crystal; symmetry; method; result
gamma′-gallium selenide; R-3m; r2SCAN+rVV10; "average phonon frequency of the Ga atoms 173 cm-1; average phonon frequency of the Se atoms 154 cm-1"
LiSr3NbO6; R-3c; DFT-r2SCAN; "average phonon frequency of the Li atoms 242 cm-1; average phonon frequency of the Sr atoms 145 cm-1; average phonon frequency of the Nb atoms 248 cm-1; average phonon frequency of the O atoms 364 cm-1"
BaSr4Te5; I4/mmm; r2SCAN+rVV10; "average phonon frequency of the Ba atoms 93 cm-1; average phonon frequency of the Sr atoms 101 cm-1; average phonon frequency of the Te atoms 88 cm-1"
Ba3Rh2ZrO9; P63/mmc; DFT-r2SCAN; "average phonon frequency of the Ba atoms 95 cm-1; average phonon frequency of the Rh atoms 265 cm-1; average phonon frequency of the Zr atoms 220 cm-1; average phonon frequency of the O atoms 385 cm-1"
Ca3Mn2Si3O12; I41/a; r2SCAN+U; "average phonon frequency of the Ca atoms 234 cm-1; average phonon frequency of the Mn atoms 282 cm-1; average phonon frequency of the Si atoms 567 cm-1; average phonon frequency of the O atoms 485 cm-1"
Ca4MgAu; F-43m; DFT-r2SCAN; "average phonon frequency of the Ca atoms 131 cm-1; average phonon frequency of the Mg atoms 151 cm-1; average phonon frequency of the Au atoms 55 cm-1"
α-VO(TeO3); P21/c; r2SCAN+U; "average phonon frequency of the V atoms 326 cm-1; average phonon frequency of the Te atoms 183 cm-1; average phonon frequency of the O atoms 438 cm-1"
Cd3ZnTe4; I-42m; r2SCAN+rVV10; "average phonon frequency of the Cd atoms 96 cm-1; average phonon frequency of the Zn atoms 135 cm-1; average phonon frequency of the Te atoms 110 cm-1"
Ag3SbS4; Pmn21; DFT-r2SCAN; "average phonon frequency of the Ag atoms 65 cm-1; average phonon frequency of the Sb atoms 151 cm-1; average phonon frequency of the S atoms 231 cm-1"
orthorhombic zinc chloride; -; r2SCAN+rVV10; "average phonon frequency of the Zn atoms 150 cm-1; average phonon frequency of the Cl atoms 183 cm-1"
MgNi2Sn; Fm-3m; DFT-r2SCAN; "average phonon frequency of the Mg atoms 271 cm-1; average phonon frequency of the Ni atoms 135 cm-1; average phonon frequency of the Sn atoms 139 cm-1"
Mg2P2Se6; C2/m; r2SCAN+rVV10; "average phonon frequency of the Mg atoms 216 cm-1; average phonon frequency of the P atoms 386 cm-1; average phonon frequency of the Se atoms 141 cm-1"